DFT results

| compound | space group | case | functional | remark | result |
|---|---|---|---|---|---|
| polar orthorhombic (Pca21) HfO2 with Zr on 75% of the cation sites, with the dopants filling adjacent cation planes in turn, normal to the polar phase's b axis | - | stress-free, Zr24Hf8O64 cell, uniform polarization reversal with the polar and spacer layers swapping roles | r²SCAN+rVV10 | another path to the same state is lower | volume per cation at the transition state 36.08 Å³; computed band-gap energy (at the transition state) 5.18 eV |
| dimerized (100) face of Si0.5Ge0.5, each dimer carrying OH on its silicon atom and H on its germanium atom, with the OH groups zigzagging from side to side along the row | - | O atom (in C2H4O2; bonded to H and C; accepting an H bond from O) of reacted acetic acid (inserted into a surface Ge-Si bond), surface concentration Γ = 0.82 nm⁻² | PBEsol ΔSCF on r²SCAN+rVV10 geometries | one random arrangement of the alloy; other products may be lower | E_B(O 1s) (adsorbate-free surface E_vac = 0, calibrated to one experimental line) 537.58 eV |
| a-HfO2 (6.7 OH/nm²) | - | reaction O-H* + HfCl4 → O-HfCl3* + HCl at a full inhibitor layer of iodoethane (bound by EtI → C2H5* + I*; 1.7 per nm²), less one molecule per cell,, 10 Pa gas pressure, 1.19 nm² cell | transition-state theory on r²SCAN+rVV10 | not checked against measurements; one patch of a glass that a learned potential made; with estimated vibrations | log10 of the desorption rate constant of the gaseous product in s⁻¹ at 250 °C 9.2; log10 of the reaction probability per surface collision at 250 °C 0.0 |
| Cu(111) (clean surface) | - | reaction HfCp(NMe2)3 → C11H22HfN3* + H* (by C-H scission; HfCp(NMe2)3 = (cyclopentadienyl)tris(dimethylamido)hafnium) at a full inhibitor layer of benzenethiol (bound by PhSH → C6H5S* + ½ H2; 5.4 per nm²), less one molecule per cell,, simulation cell cross-section 1.48 nm² | rev-vdW-DF2//r²SCAN+rVV10 | not checked against measurements; a higher saddle may lie on the way; a surface atom is drawn up, over an unknown barrier; an unconfirmed saddle | ΔE‡ relative to the separated reactants 2.38 eV; activation barrier relative to the adsorbed state 2.97 eV; E_TS(inhibited) − E_TS(uninhibited), each at its best site 2.73 eV |
| amorphous InGaZnO4 | - | Ga atom (neighbours O at 1.84, 1.86, 1.88 and 1.88 Å; nearest metal In at 2.93 Å; 2.84 Å from the defect) at interstitial H (charge +1; as a hydroxyl; nearest metals Ga at 2.5 Å, Zn at 2.5 Å, Zn at 2.7 Å, Ga at 2.7 Å and Ga at 2.8 Å) | HSE06 ΔSCF on r²SCAN geometries | not checked against measurements; a learned potential made the glass; includes a lasting rearrangement of the glass; without the cell's charged background, about 0.2 eV higher per unit of positive charge | Ga 2p binding energy relative to the average for gallium in the defect-free film 0.64 eV |
| m-Hf0.5Zr0.5O2 (-101) slab in vacuum (P21/c, 8 cation layers) | - | Hf and Zr alternating plane by plane, 1 surface O swapped one-for-one for NH on each side of a cell of area 35 Å² | r²SCAN on r²SCAN+rVV10 geometries | not checked against measurements; sensitive to the arrangement of H | absolute vacuum-level difference between the two surfaces 0.01 eV |
| free pair of neutral cobalt and lead atoms | - | lowest-energy electronic solution found, head-on encounter, energy as E_CM | scalar-relativistic MP2 | not checked against measurements; lacks spin-orbit coupling, which matters here; less sure, as one determinant describes the pair poorly; far from CCSD(T), as second order isn't enough | minimum interatomic separation R_min in a collision at 1 eV 1.748 Å; minimum interatomic separation R_min in a collision at 3 eV 1.687 Å; minimum interatomic separation R_min in a collision at 30 eV 1.386 Å |
| CH3CH(CH3)CH3 adsorbed on Al/Ni-terminated NiAl(110) | - | - | detailed balance with unit sticking on r²SCAN+rVV10//rev-vdW-DF2 | the same calculation in rev-vdW-DF2 missed its lab check on binding energies | lg(k_des/s⁻¹) at T = 200 °C 11.5; lg(k_des/s⁻¹) at T = 300 °C 12.0; lg(k_des/s⁻¹) at T = 400 °C 12.4 |
| bare Mo(110) slab | - | surface Mo atom (bonded to 10 Mo, and to O of the adsorbate; level with the adsorbate-free surface's top heavy atom; one of 3 alike) beside intact adsorbed tBuCOOH, surface concentration Γ = 0.89 nm⁻² | r²SCAN+rVV10 | - | length of the shortest molybdenum–molybdenum bond 2.64 Å; longest Mo–Mo bond length 3.17 Å; molybdenum–oxygen bond distance to the adsorbate 2.19 Å |
| bare m-ZrO2(-111) surface | - | F atom (bonded to 2 Zr of the surface) of reacted ClF3 (split into ClF (on O and Zr) and 2 × F (on Zr)), surface concentration Γ = 0.75 nm⁻² | HSE06 ΔSCF on r²SCAN+rVV10 geometries | not checked against measurements; other products may be lower | shift in fluorine 1s binding energy from the average for nonequivalent fluorine atoms bonded to chlorine in ClF3 vapor -3.52 eV |
| amorphous In-Zn oxide (In:Zn = 1:3) | - | In atom (bonded to 6 O; to 5 O without the defect; 3.85 Å from the defect) at an O vacancy holding one H (charge +1; as H on metal; the missing O was bonded to 1 In and 3 Zn; nearest metals Zn at 1.9 Å, Zn at 2.0 Å, In at 2.3 Å, Zn at 2.4 Å and Zn at 3.1 Å) | r2SCAN | such values missed their lab check, which had only other elements; a learned potential made the glass | nuclear quadrupole interaction constant C_Q(¹¹⁵In) 268 MHz; EFG asymmetry parameter η 0.43 |
| amorphous ternary oxide containing indium and gallium in a mole ratio of 1 to 5 | - | In atom (neighbours O at 2.08, 2.10, 2.15, 2.23 and 2.25 Å; nearest metal Ga at 3.08 Å; 3.14 Å from the defect) at interstitial H (charge 0; as H on metal; nearest metals Ga at 2.2 Å, Ga at 2.9 Å, In at 3.1 Å, Ga at 3.3 Å and Ga at 3.3 Å) | HSE06 on r²SCAN geometries | a learned potential made the glass; the structure isn't a minimum in HSE06; this method's Ga and In couplings were 30 to 70% too small in two measured radicals; the isotropic part lacks core polarization; this form is never the stable one in HSE06 | isotropic part of the ¹¹⁵In hyperfine tensor -19.0 MHz; principal value of A(¹¹⁵In) with the smallest magnitude -18.5 MHz; principal value of A(¹¹⁵In) with the second-largest magnitude -18.8 MHz; largest-magnitude principal value of the ¹¹⁵In hyperfine tensor -19.6 MHz |
| an O vacancy near the interface of nitrided SiO2 on Si(001) | - | 0.2 Å into the amorphous SiO2 from interface 1, total charge 0, reaction: Si-Si + H2 → Si-H + H-Si | HSE06 | one path at one site in one model; an end point may not be fully relaxed; more than one step, with one saddle converged; the path dips below its start; not checked against measurements | E_a (forward) 1.52 eV |
| bare Pd(111) slab | - | surface Pd atom (bonded to 9 Pd, and to Si of the adsorbate; 0.1 Å above the adsorbate-free surface's top heavy atom) beside the adsorbed product of the step SiMe3(NMe2) → SiMe3* + NMe2*, surface concentration Γ = 0.95 nm⁻² | r²SCAN on r²SCAN+rVV10 geometries | the product may have lower forms | Pd Bader charge (ground state) -0.47 e; atoms-in-molecules (AIM) charge on Pd with the core vacancy present and its charge counted -0.22 e |
| interstitial H near the interface of pseudomorphic Si0.5Ge0.5 on Si(001) | - | 0.0 Å into the Si from interface 1, bonded to 1 Ge + 1 Si at charge +1, bonded to 1 Si at charge -1 | HISS | one site in one model; shallow levels aren't counted | equilibrium charge state with E_F = E_VBM of Si0.5Ge0.5 1 e; stable charge state for the Fermi level at the Si0.5Ge0.5 conduction band minimum -1 e |
| AuCu3-type YPd3 | - | relaxed using the r2SCAN functional | HSE06 | - | average Fermi velocity 8.89 ×10⁵ m/s |
| cadmium(II) sulfide | No. 186 | I2 stacking fault on (0001) | r2SCAN | - | dilatation normal to the fault plane 0.011 Å; electron potential energy discontinuity at the fault, positive if higher on the cation-face side -0.079 eV |
| dipolar dissociation (DD) channel e⁻ + Zr(NCO)4 → [NCO]⁻ + [Zr(NCO)3]⁺ + e⁻ (gas phase) | - | - | ωB97M-V//ωB97X-D3(BJ) | not checked against measurements | thermochemical reaction threshold ΔE(0 K) 8.89 eV |
| amorphous In-Ga-Zn-O (In:Ga:Zn = 1:3:2) | - | In atom (neighbours O at 2.08, 2.13 and 2.13 Å; nearest metal Ga at 3.01 Å; 1.65 Å from the defect) with the most spin in its sphere at an O vacancy (charge +1; the missing O was bonded to 2 In, 1 Ga and 1 Zn; nearest metals In at 1.7 Å, Ga at 1.8 Å, Zn at 2.6 Å, In at 2.6 Å and Ga at 3.7 Å) | HSE06 on r²SCAN geometries | not checked against measurements; a learned potential made the glass; this method's Ga and In couplings were 30 to 70% too small in two measured radicals; the isotropic part lacks core polarization; this form is never the stable one in HSE06 | isotropic part of the ¹¹⁵In hyperfine tensor 3175 MHz; principal value of A(¹¹⁵In) with the smallest magnitude 3074 MHz; principal value of A(¹¹⁵In) with the second-largest magnitude 3080 MHz; largest-magnitude principal value of the ¹¹⁵In hyperfine tensor 3370 MHz |
| CsCl-type IrAl(110) on both sides of 7 atomic planes of Ta-terminated rock-salt TaN(111) | - | layers named in order from the bottom, domain matching 8:12:8 in surface cells, strain within 3.2%, close-packed rows offset in azimuth by 7° then 7° relative to the preceding layer | RPBE | the same calculation in r2SCAN missed its lab check; an idealized interface; a layer is distorted or partly rebuilt | work of adhesion at the upper TaN/IrAl interface 3.84 J/m2 |
| the second transition state in the aqueous cleavage of the Si-Si bond of Si(OH)3-SiH3 (a cluster model of silicon) by water (helped by H3PO4) | - | 3 further explicit waters, etchant at 1 mol/L, associative path; at this point: Si-Si breaks and 3 H transfers | ωB97M-V/SMD//B3LYP-D4 | - | Wiberg index of the scissile Si–Si bond to the leaving group 0.25; IAO net charge q(Si) of the central atom 1.86 e; IAO atomic charge on the departing Si atom -0.25 e |
| bare RuAl (110) substrate | - | surface Al atom (bonded to 8 Ru and 6 Al; 2.1 Å below the surface's top heavy atom; one of 8 alike) | r²SCAN ΔSCF on r²SCAN+rVV10 geometries | its lab check passed, but had no case like this; its calibration, in a metal, may not carry over | Al 2p3/2 binding energy (referenced to the Fermi level, calibrated to one measured line) 71.68 eV |
| one Ir atom on free-standing monolayer 1T-HfSe2 with one Se vacancy in the upper face | - | at the transition state for passing through | r²SCAN+rVV10 | - | E_def(sheet) 1.16 eV |
| bixbyite indium sesquioxide | No. 206 | Al substituting for In (AlIn), In(S6) site, q = 0 | r²SCAN + T-matrix and Boltzmann transport | this method missed its lab check | κ_L at room temperature with 1 × 10¹⁷ defects/cm³ 13.4 W/(m·K); κ_lat(300 K) at a defect concentration of 1×10¹⁸ cm⁻³ 13.4 W/(m·K); phonon thermal conductivity at room temperature and a defect density of 1 × 10¹⁹ cm⁻³ 13.3 W/(m·K); lattice thermal conductivity at room temperature for a defect concentration of 1 × 10²⁰ cm⁻³ 12.6 W/(m·K); lattice thermal conductivity at room temperature for a defect concentration of 1 × 10²¹ cm⁻³ 9.45 W/(m·K) |
| single Sb atom on freestanding pristine monolayer 1T-PtSe2 | - | - | RPBE on r²SCAN+rVV10 geometries | not checked against measurements; a trap on the path costs more to leave | out-of-plane migration barrier through the layer from the landing site 1.88 eV |
| bare WC(0001), ending in W | - | reaction SiMe3(NMe2) → C5H14NSi* + H* (by C-H scission; SiMe3(NMe2) = (dimethylamino)trimethylsilane), 10 Pa gas pressure, 0.88 nm² cell | transition-state theory on rev-vdW-DF2//r²SCAN+rVV10 | this method missed its lab check on sticking probabilities; a lower, reacted state exists | Arrhenius parameter E_a for the rate constant from the adsorbed state at 250 °C 0.18 eV; base-10 logarithm of the unimolecular rate constant from the adsorbed state in s⁻¹ at 250 °C 10.1; lg(k_rev/s⁻¹), T = 250 °C -4.5; log10 of the reaction probability per surface collision at 250 °C 0.0 |
| reactant complex of the gas-phase abstraction Co(tmeda)Cl2 + H → Co(CH3N(CH2)CH2CH2N(CH3)CH3)Cl2 + H2 | - | triplet; tmeda: tetramethylethylenediamine | ωB97X-D3(BJ) | - | C–H distance (bond broken in the reaction) 1.10 Å; MBO(C–H) for the bond broken during the reaction 0.95; interatomic distance for the H-H bond made in the reaction 2.56 Å; MBO(H–H) for the bond made in the reaction 0.00 |
| gaseous PMe(iPr) | - | name: isopropyl(methyl)phosphorus | ωB97M-V//ωB97X-D3(BJ) | not checked against measurements | electron affinity (adiabatic) 0.78 eV |
| amorphous In-Ga-Zn-O (In:Ga:Zn = 3:1:2) | - | Zn atom (bonded to 4 O; 3.57 Å from the defect) at an O vacancy holding one H (charge -1; as H on metal; the missing O was bonded to 2 In and 1 Ga; nearest metals Ga at 1.8 Å, In at 2.2 Å, In at 2.4 Å, Ga at 3.4 Å and Zn at 3.5 Å) | r2SCAN | not checked against measurements; a learned potential made the glass; it may ionize in a larger cell; metals trap two of the electrons, and in HSE06 such forms are almost never as stable as charge +1; without the cell's charged background, about 0.2 eV higher per unit of positive charge; with the core hole its sign may differ | initial-state Zn 1s core-level binding energy shift relative to the Zn average in the defect-free film -0.17 eV; initial-state ΔBE(Zn 1s) vs. the same atom without the defect -0.43 eV |
| one bismuth atom on a free-standing graphene sheet with a single carbon vacancy | - | at the site where it adsorbs | r²SCAN+rVV10 | - | Bi Bader charge 1.06 e; Bi magnetic moment (Hirshfeld) 0.02 Bohr magnetons; net magnetic moment (spin) 1 Bohr magnetons; nearest-neighbour Bi–C distance 2.18 Å |
| a single Mn adatom on bare β-Si3N4(0001) | - | - | rev-vdW-DF2 | the same calculation in r2SCAN+rVV10 missed its lab check on barriers; the surface is metastable, as it has a lower form | activation energy for adatom hopping along the easiest direction 1.347 eV |
| amorphous Ga-Zn oxide (Ga:Zn = 5:1) | - | O atom (bonded to 2 Ga; 3.70 Å from the defect) at an O vacancy (charge +2; the missing O was bonded to 1 Ga and 2 Zn; nearest metals Ga at 2.3 Å, Zn at 2.9 Å, Ga at 2.9 Å, Zn at 2.9 Å and Ga at 3.3 Å) | r2SCAN | not checked against measurements; a learned potential made the glass; without the cell's charged background, about 0.2 eV higher per unit of positive charge; with the core hole its sign may differ | initial-state O 1s core-level binding energy shift relative to the O average in the defect-free film -1.08 eV; initial-state ΔBE(O 1s) vs. the same atom without the defect -0.01 eV |